DFT results

Formula, Space group, Case, Functional, Remark, Result
PuHBrCl, No. 160, -, r²SCAN+rVV10, -, exfoliation energy 13.6 meV/Å²; exfoliation energy 45 meV/atom; layer step in vacuum level 0.20 eV; layer thickness between outermost nuclei 3.71 Å
Tl5Te2Cl(001) slab, No. 140, "terminated by a half layer of Cl, with 2 Tl beneath", r²SCAN+rVV10, -, surface energy 0.3 J/m²
RbSmO2, R-3m, V on Sm's site, hybrid DFT (HSE06), further charges may be stable; 4f levels left out, transition level above valence band (+2/+1) 2.16 eV; transition level below conduction band (+2/+1) 2.77 eV; transition level above valence band (+1/0) 2.75 eV; transition level below conduction band (+1/0) 2.18 eV; transition level above valence band (0/-1) 3.63 eV; transition level below conduction band (0/-1) 1.30 eV
Ta4Rh5Sb5, I-4, "(110) surface, ending in Rh over TaSb, from the bulk band edges", DFT (r2SCAN), -, electron affinity 3.6 eV
ordered Mg0.25Cd0.75S(100) slab, No. 215, "terminated by a half layer of Cd, with 2 S beneath", r²SCAN+rVV10, -, outer atoms move out from slab middle (Cd) -1.18 Å
titanium nitride iodide, No. 59, -, r²SCAN+rVV10, -, layer thickness between outermost nuclei 5.78 Å; layer strain when freed 0.0 %; layer spacing in the crystal 9.03 Å; shortest contact between layers 4.18 Å
Ca2CrSbO6, No. 14, -, r²SCAN+U, -, energy of formation -2.6 eV per atom
Fe3S(100) slab, No. 82, "Fe-terminated, with S, Fe, Fe and Fe beneath", DFT (r2SCAN), -, work function 4.2 eV
Ba2TiSnO6, No. 225, missing Ti atom, r²SCAN with HSE06 band edges, -, zero phonon line (electron capture at charge 0) 2.89 eV; relaxation energy (electron capture at charge 0) 2.42 eV; mean phonon energy (electron capture at charge 0) 37 meV; lower bound on the Huang Rhys factor (electron capture at charge 0) 64.9; classical barrier to nonradiative capture (electron capture at charge 0) 0.02 eV
HfO2, P21/c, "Ni migration by the interstitial mechanism, monoclinic, charge +2", DFT (r2SCAN), "At the highest saddle the closed shell isn't the lowest electronic state; If the spin changes on the way, to 2 unpaired electrons, the barrier in r2SCAN could be as low as 3.27 eV; If the spin changes on the way, to 2 unpaired electrons, the barrier in HSE06 could be as low as 3.10 eV", migration barrier (within the (1 0 0) plane) 3.84 eV; upper bound on the migration barrier (in all three dimensions) 4.18 eV
ordered Mg0.75Zn0.25O, No. 221, native O interstitial, r²SCAN with HSE06 band edges, further charges may be stable, zero phonon line (hole capture at charge -2) 3.66 eV; relaxation energy (hole capture at charge -2) 1.88 eV; mean phonon energy (hole capture at charge -2) 40 meV; lower bound on the Huang Rhys factor (hole capture at charge -2) 46.8; classical barrier to nonradiative capture (hole capture at charge -2) 0.42 eV; emission peak if radiative (hole capture at charge -2) 1.77 eV
ordered ferroelectric Hf0.5Zr0.5O2, -, "interstitial Na (Na_i) diffusion, q = +1", DFT (r2SCAN), -, migration barrier (along [1 0 0]) 2.11 eV; upper bound on the migration barrier (within the (0 1 0) plane) 2.39 eV; upper bound on the migration barrier (in all three dimensions) 2.77 eV
K3PaSn2S6, No. 12, "missing Pa atom, Δμ at the growth limit of lowest defect ΔH_f", r²SCAN+rVV10 with HSE06 band edges, -, formation energy with Fermi level in mid gap 1.88 eV
Dy2ZrS5(001) slab, No. 62, "S-terminated, with 3 S beneath", DFT (r2SCAN), -, outer atoms move out from slab middle (S) 0.05 Å
Sr2AgZn7(100) slab, No. 115, "SrZn4-terminated, with SrAgZn3 beneath", DFT (r2SCAN), -, work function 3.5 eV
bixbyite In2O3, Ia-3, Sn on In's site next to a vacancy of In, hybrid DFT (HSE06), -, binding energy (positive if they attract) (Fermi level at the conduction band's bottom) 1.21 eV; binding energy (positive if they attract) (between neutral defects) 1.14 eV
InGa3N4, Cm, "Mg on In's site, in equilibrium with the phases into which the crystal would decompose", r²SCAN with HSE06 band edges, further charges may be stable, formation energy with Fermi level at valence band top (charge 0) 1.16 eV; formation energy with Fermi level at valence band top (charge -1) 1.57 eV
VBrCl, No. 156, -, hybrid DFT (HSE06), -, calculated layer band gap 4.27 eV
AuInSe2, No. 2, -, r²SCAN+rVV10, -, calculated layer band gap 1.66 eV; calculated layer least direct gap 1.86 eV; calculated layer band gap with spin-orbit coupling 1.62 eV
Sr6Y2Ga4O15, No. 5, "Y antisite on the Ga site, Wyckoff 4c, x = 0.01, y = 0.51, z = 0.23", r²SCAN with HSE06 band edges, -, unpaired electrons (charge +2) 0.00; unpaired electrons (charge +1) 1; unpaired electrons (charge 0) 0.00; unpaired electrons (charge -2) 0.00
Sr5Ag2Zn(110) slab, No. 140, "Sr4Ag2-terminated, with Ag beneath", DFT (r2SCAN), -, work function 2.8 eV
alpha-sodium ferrite(10-14) slab, -, "O-terminated, with NaFe beneath", r²SCAN+U, -, moment within spheres of topmost atoms (O) 0.29 μB; moment within spheres of topmost atoms (Fe) 3.90 μB
MgGeTe2, No. 166, H interstitial, r²SCAN+rVV10 with HSE06 band edges, -, transition level above valence band (+1/-1) 0.31 eV; transition level below conduction band (+1/-1) 0.32 eV
monoclinic zirconia, -, H–Cl defect pair (H_i–Cl_O), PBE0, -, transition level above valence band (+4/+2) 0.77 eV; transition level above valence band (+2/0) 4.20 eV; transition level above valence band (0/-1) 5.33 eV